First-principles data

When a (100) thin film of Nb₄SiBi₂ (~10 Å thick, indexed on the ordered crystal's axes, outermost Nb replaced by Ta) is calculated with HSE06 hybrid DFT, the workfunction is 4.46 eV. We ran HSE12s on the (10-10) surface of ZrRuAl [P-62m] (14.7 Å film) and found that its workfunction is 3.86 eV. We ran HSE06 hybrid DFT on a SnNi₂LaP(100) slab [P4/nmm] (6.4 Å slab) and found that its workfunction is 3.44 eV. When an ordered SrMg₀.₈Zn₀.₂(101) slab [P4/mmm] (11.9 Å slab) is calculated with HSE06 hybrid DFT, the workfunction is 2.86 eV. When a (100) thin film of SnCo₂Zr₂ (thickness ≈ 11 Å, indices referred to the ordered cell) is calculated with SOGGA, the workfunction is 3.47 eV. We ran optB88-vdW on a Ca₃Sr₄(110) slab [I4/mmm] (9.7 Å slab) (remark: doubtful) and found that its workfunction is 2.56 eV. We ran HSE06 hybrid DFT on a CuAu₃(101̄0) slab [R3̄m] (8.2 Å slab) and found that its workfunction is 4.97 eV. We ran r2SCAN meta-GGA on a Cu₃Ba₂O₅(010) slab [Immm] (5.9 Å slab) and found that its workfunction is 3.80 eV. When a (110) thin film of InSb (t ≈ 8 Å, outermost Sb atoms replaced with P) is calculated with DFT (PBEsol), the workfunction is 4.79 eV. We ran optB86b-vdW on an AuNiPdTi(100) slab [I4̄m2] (5.8 Å slab) and found that its workfunction is 4.65 eV. When a Cr₇V(100) slab [I4/mmm] (6.0 Å slab) is calculated with DFT (PBEsol), the workfunction is 4.98 eV. We ran r2SCAN meta-GGA on a (010) film of YPd6Zn5 (about 12 Å thick ({110} on the underlying tetragonal axes), with Pt for the outermost Pd) and found that its workfunction is 4.74 eV. We ran HSE03 on the (001) surface of CaPdAs2 [Cmcm] (9.3 Å film) and found that its workfunction is 4.07 eV. When a BiSn₂Ga₂(100) slab [P4/mbm] (4.3 Å slab) is calculated with r2SCAN meta-GGA, the workfunction is 4.31 eV. When an AuPtNb(001) slab [Cmcm] (9.2 Å slab) is calculated with DFT-LDA, the workfunction is 5.20 eV. We ran DFT (PBEsol) on a Pd₂BaGe(112̄0) slab [R3̄m] (6.5 Å slab) and found that its workfunction is 3.24 eV. When the (110) surface of Zr3ZnIn2 [P4/mmm] (8.7 Å film) is calculated with vdW-DF-cx, the workfunction is 3.98 eV. When an Al₈Ag(100) slab [I4/mmm] (12.8 Å slab) is calculated with r2SCAN meta-GGA, the workfunction is 4.22 eV. We ran DFT (PBEsol) on the (100) surface of B3N2As [I-4m2] (7.1 Å film) (remark: doubtful) and found that its workfunction is 4.03 eV. We ran r2SCAN meta-GGA on a MoTa(100) slab [C2/m] (15.9 Å slab) and found that its workfunction is 3.90 eV. When a Sr₇Ba₂(101̄1) slab [P3̄m1] (10.5 Å slab) is calculated with TASK, the workfunction is 2.16 eV. We ran r2SCAN meta-GGA on an Al₃AuSc₂(101̄0) slab [P6₃/mmc] (4.6 Å slab) and found that its workfunction is 3.65 eV. When Se substituting for P (site 2 of 4) in a sheet of SiP2 (1 in 32) is calculated with DFT (PBEsol) (remark: doubtful), the workfunction is 4.29 eV. We ran r2SCAN meta-GGA on a Ru₅CrSi₄(101) slab [P4/mmm] (8.5 Å slab) (remark: not the ground state; doubtful) and found that its workfunction is 4.30 eV. We ran r2SCAN meta-GGA on an Au₂BaP₄(100) slab [Fddd] (6.5 Å slab) and found that its workfunction is 4.21 eV. When the (001) surface of CrAl12 [Im-3] (7.5 Å film) is calculated with DFT (PBEsol), the workfunction is 4.07 eV. When the (100) surface of Mg7Zn2Al2 [C2/m] (10.6 Å film) is calculated with r²SCAN+rVV10, the workfunction is 3.82 eV. When a Rh₃Ta(0001) slab [P6₃/mmc] (8.8 Å slab) is calculated with DFT (PBEsol), the workfunction is 5.06 eV. We ran HSE06 hybrid DFT on a neutral vacancy on the S sublattice (V_S) (site 1 of 5) in a sheet of Mo₃Ta₂S₁₀ (30-atom host supercell) (remark: doubtful) and found that its workfunction is 5.86 eV. When the (100) surface of TaWN [P4/nmm] (4.6 Å film) is calculated with HSE12s, the workfunction is 4.19 eV. We ran DFT (PBEsol) on the (110) surface of CrIr5 [P4/mmm] (3.8 Å film) and found that its workfunction is 5.56 eV. When a (0001) film of CoPd (about 8 Å thick ({111} on the underlying cubic axes), with Ru for the outermost Pd) is calculated with rMS-RPBEl, the workfunction is 5.19 eV.